Calculated properties

an isolated pair of neutral Sn and Te atoms (lowest electronic state found, spin-unrestricted) was studied in scalar-relativistic r²SCAN, where its net number of unpaired spins (0.9 Å apart) equals 0.00, its net number of unpaired spins (1 Å apart) equals 0.00, its net number of unpaired spins (1.1 Å apart) equals 0.00, its net number of unpaired spins (1.2 Å apart) equals 0.00, its net number of unpaired spins (1.3 Å apart) equals 0.00 and its net number of unpaired spins (1.4 Å apart) equals 0.00. Within HSE06 on r²SCAN+rVV10 geometries, a freestanding (-111)-oriented monoclinic HfO2 (P21/c) thin film with a thickness of 3 cation layers (surface oxygen replaced by fluorine (2 F per O), 4 O exchanged per side per 44 Å²) (remark: not checked against measurements) is found to have a surface energy (mean of both faces, relative to the crystal and free HF and H2O at 0 K) of -0.94 J/m2, an energy relative to the bulk monoclinic (P21/c) phase and free HF and H2O at 0 K of -426.8 meV per cation, an energy change from the bare film (per O replaced by 2 F, taking up HF and giving off H2O, negative if favorable) of -1.407 eV, a magnitude of the difference between its faces' vacuum levels of 0.00 eV and a change in ionisation energy from the bare film (from the bulk band edge, mean of both faces) of 2.78 eV. a free-standing (010) slab of polar orthorhombic (Pca21) Hf0.5Zr0.5O2 with 3 cation layers (bare faces, alternately stacked Hf and Zr planes, polar direction parallel to c) was studied in PBEsol on r²SCAN+rVV10 geometries (remark: not checked against measurements; it may have no barrier to the lower form; only metastable), where its surface energy (mean of both faces) equals 2.14 J/m2, its energy relative to the bulk monoclinic (P21/c) phase equals 1238.1 meV per cation and its magnitude of the difference between its faces' vacuum levels equals 0.18 eV. the reaction H2O* → OH* + H* on Si-terminated CoSi2(111) precovered with 10.8 O per nm² (1.12 nm² cell) was studied in RPBE//rev-vdW-DF2 (remark: the surface itself rearranges; the layer rearranges into a lower form than its reference; the layer has a lower arrangement that the search missed; the barrier may be too high, as the path starts above the reactants' lowest state; counts from the reactant's rearranged layer; the top may be too high, as its layer is in a higher form than the reactant's; may include a further rebuilding of the surface), where its activation barrier from the adsorbed reactant equals 1.79 eV. Within HSE06, Si on Al's site in theta-Al2O3 (C2/m) (in its lowest form at each charge) (remark: not checked against measurements) is found to have a change in formation energy at a hydrostatic volume change of -1.5% (charge +1, Fermi level at the valence band top) of -33 meV, a change in formation energy at a hydrostatic volume change of +1.5% (charge +1, Fermi level at the valence band top) of 31 meV, a change in formation energy at -2% biaxial strain in the (001) plane (charge +1, Fermi level at the valence band top) of -36 meV, a change in formation energy at +2% biaxial strain in the (001) plane (charge +1, Fermi level at the valence band top) of 32 meV, a change in formation energy at -1% strain under uniaxial stress along [100] (charge +1, Fermi level at the valence band top) of 7 meV and a change in formation energy at +1% strain under uniaxial stress along [100] (charge +1, Fermi level at the valence band top) of -9 meV. an O dangling bond (backed by one Si) with added H near the interface of SiO2 on Si(001) (model 4) (distance from interface 2 into the amorphous SiO2: 3.1 Å) was studied in HISS (remark: one site in one model; shallow levels aren't counted; a lower structure may be missing), where its stable charge across the gap of Si equals 0.00 e. Within DD-RSH-CAM, a hafnium substitutional on carbon (Hf_C) in 3C-SiC is found to have a distance from the Hf atom to its nearest neighbour, C (charge +1) of 2.26 Å, a displacement of the Hf atom from the lattice site (charge +1) of 1.16 Å, a distance from the Hf atom to its nearest neighbour, Si (charge 0) of 2.34 Å and a displacement of the Hf atom from the lattice site (charge 0) of 1.04 Å. thermal ALD of CuAl2 on Al-terminated θ-CuAl2(001) from [CuI]3, then Al(CH3)3, then H2 (doses: 10 Pa for 2 s then 100 Pa for 10 s then 100 Pa for 10 s, with 5 s purges) was studied in a mean-field microkinetic model on optB88-vdW//rev-vdW-DF2 (worse than guessing on published processes) (remark: this model missed its lab check; growth from the precursor alone may be false; saturation is unsure, as dense layers rebuild the surface; no growth of CuAl2, with solid C favoured; that may be false, as this functional puts deposition too far uphill; not yet steady; may be a numerical spike; a gap in growth may be false, as a full layer can jam in the model), where its net Al growth per cycle (200 °C) equals 0.00 atoms/nm² and its net Cu growth per cycle (200 °C) equals 0.11 atoms/nm². the gas-phase dissociative electron attachment e⁻ + Me-amd → CH3NC(CH3)NCH2⁻ + H (parent molecule: the neutral radical of the N,N'-dimethylacetamidinato ligand) was studied in r²SCAN-D4//ωB97X-D3(BJ) (remark: not checked against measurements), where its thermochemical threshold energy at 0 K equals 1.56 eV. Within r²SCAN with semicore states, an O atom (bonded to 3 Ga at 1.85 to 1.90 Å) in a-InGaZnO4 (undefected host, quenched structure no. 2) (remark: such values missed their lab check; a learned potential made the glass) is found to have a quadrupole coupling C_Q of ¹⁷O of 4.03 MHz. Within HISS, near-interface V_O in a SiO2/Si3N4 stack (distance to interface 1 = 0.2 Å, in a-Si3N4, Si coordination number 2) (remark: one site in one model; a metastable level in HSE06; the glass itself may hold the carrier; the defect moves or rebonds away from this site; not converged with the cell's size; the same calculation in HSE06 missed its lab check) is found to have a transition level above valence band of amorphous Si3N4 (+2/+1) of 0.82 eV. Within PBEsol ΔSCF on r²SCAN+rVV10 geometries, a C atom (in C12H33N4Ti; bonded to 2 H, N and C; C-N 1.46 Å, C-C 1.53 Å; one of 3 alike) of reacted Ti(NEtMe)4 (turned into C12H33N4Ti (with H from the slab, on O)) on (101)-oriented α-cristobalite SiO2 with a single-silanol surface concentration of 4.9 × 10¹⁴ cm⁻² (areal coverage of 0.61 per square nanometer) (remark: its lab check passed, but had no case like this; other products may be lower) is found to have a core-level C 1s binding energy (from the vacuum level of the adsorbate-free surface, calibrated to one measured line) of 290.80 eV. Within HSE06 on r²SCAN geometries, an H atom (of a hydroxyl; nearest O at 1.010 and 1.56 Å; its O has Zn at 1.99 Å (which has 4 O), In at 2.17 Å (5 O), In at 2.59 Å (6 O)) at interstitial H (charge +1; as a hydroxyl; nearest metals Zn at 2.4 Å, In at 2.6 Å, In at 2.7 Å, Zn at 2.8 Å and Ga at 2.9 Å) in amorphous 2:2:1 indium-gallium-zinc oxide (remark: such values missed their lab check, which had only other elements; a learned potential made the glass) is found to have a quadrupole coupling C_Q of ²H of 0.171 MHz and a field-gradient asymmetry η of 0.04. Within RPBE, B in bcc Mo (at the Σ13 (510)[001] STGB) (boundary loaded with 1.32 solute atoms per nm²) (remark: the same calculation in r2SCAN missed its lab check) is found to have a segregation energy from its most stable site in bulk Mo (negative if bound) (most stable site) of -3.63 eV. A Ga atom (bonded to 4 O; to 5 O without the defect; 2.79 Å from the defect) at an O vacancy (charge +2; the missing O was bonded to 2 In and 2 Ga; nearest metals Ga at 2.2 Å, In at 2.3 Å, In at 2.5 Å, Ga at 2.8 Å and Zn at 3.3 Å) in amorphous In-Ga-Zn oxide (In:Ga:Zn = 4:1:1) was studied in r2SCAN (remark: not checked against measurements; a learned potential made the glass; includes a lasting rearrangement of the glass; without the cell's charged background, about 0.2 eV higher per unit of positive charge; with the core hole its sign may differ), where its initial-state Ga 1s binding-energy shift (relative to its element's mean in the defect-free film) equals 0.30 eV and its initial-state Ga 1s binding-energy shift (relative to the same atom without the defect) equals 0.05 eV. the N_O defect in a-In-Ga-O (In/Ga = 1/5) (3-fold O site, pre-defect distances 1.83/1.85 Å to Ga and 2.13 Å to In) was studied in r2SCAN (remark: a learned potential made the glass; not checked against measurements, and a related check on crystals missed; one site in one model), where its transition level above valence band (+1/-1) equals 1.01 eV. Within r2SCAN, Al (Fm-3m) (relaxed [100] tensile loading at a fixed hydrostatic pressure of 4 GPa, with the pressurized crystal as the stress and strain reference) (remark: past the first instability in r2SCAN) is found to have a transverse strain (along [010], at 20% tensile strain) of -3.7 %, a transverse strain (along [010], at 22.5% tensile strain) of -3.9 %, a transverse strain (along [010], at 25% tensile strain) of -4.1 %, a transverse strain (along [010], at 27.5% tensile strain) of -4.3 %, a transverse strain (along [010], at 30% tensile strain) of -4.5 % and a transverse strain (along [010], at 32.5% tensile strain) of -4.7 %. Within RPBE, V_Al-V_Ti divacancy in Al3Ti (I4/mmm) (Al3Ti-type structure) (remark: the same calculation in r2SCAN missed its lab check on diffusion in compounds) is found to have a migration barrier (in the basal plane) of 1.28 eV and an activation energy of diffusion, formation plus migration (in the basal plane, stoichiometric crystal at 300 °C) of 4.37 eV. Within HSE06 on r²SCAN geometries, a Ga atom (neighbours O at 1.82, 1.87, 1.92 and 1.96 Å; nearest metal Ga at 3.03 Å; 2.44 Å from the defect) at an O vacancy (charge +2; the missing O was bonded to 3 Ga; nearest metals Ga at 2.0 Å, Ga at 2.2 Å, Ga at 2.4 Å, Zn at 3.1 Å and Ga at 3.1 Å) in amorphous GaZnO_x (Ga/Zn = 2/1) (remark: such values missed their lab check; a learned potential made the glass) is found to have a quadrupole coupling C_Q of ⁷¹Ga of 44.8 MHz and a field-gradient asymmetry η of 0.23. Within ωB97M-V//ωB97X-D3(BJ), the gas-phase dissociative ionization e⁻ + StBu → (CH3)2CS⁺ + CH3 + 2 e⁻ (parent molecule: tert-butanethiyl radical) (remark: not checked against measurements) is found to have a thermochemical threshold energy at 0 K of 9.83 eV. Within RPBE//rev-vdW-DF2, CHCN(ads) → CH(ads) + CN(ads) on mixed-terminated (N/Ti) TiN(100) is found to have an activation barrier from the adsorbed reactant of 2.12 eV. the gas-phase bond fission of TeOBr yielding TeO + Br was studied in B2GP-PLYP-D3(BJ)//ωB97X-D3(BJ) (remark: not checked against measurements), where its bond dissociation energy at 0 K equals 1.92 eV. Within HSE06 on r²SCAN geometries, InGaZnO4 (R3m) with Ta on 25% of the Zn sites (3.1×10²¹ cm⁻³) (crystal with Ga and Zn in separate layers, periodic array of neutral dopants, at the undoped r2SCAN lattice, site symmetry m, no spin-orbit coupling) (remark: not checked against measurements) is found to have a theoretical band gap of the undoped host of 2.996 eV. the (312) twin boundary of C11b-structured WSi2 was studied in LAK + Landauer transport (remark: the same calculation in r2SCAN missed its lab check on pure metals' clean boundaries; sensitive to the cell, as the crystal has few channels), where its specific resistance equals 5.12 fΩ m², its mean electron reflection probability equals 40.9 % and its Landauer conductance per area equals 0.07995 ×10¹⁵ S/m².